compound & system & method & remark & equilibrium charge state for E_F = E_VBM of a-Hf₀.₅Zr₀.₅O₂ [e] & thermodynamically stable charge state for E_F at the a-Hf₀.₅Zr₀.₅O₂ CBM [e] \\
\hline
O vacancy with added F near the amorphous Hf₀.₅Zr₀.₅O₂/amorphous SiO₂ interface & 0.3 Å into the amorphous Hf0.5Zr0.5O2 from interface 1 & HISS & one site in one model; shallow levels aren't counted; includes a wider rearrangement of the stack; its depth differs with its charge & 1 & -1 \\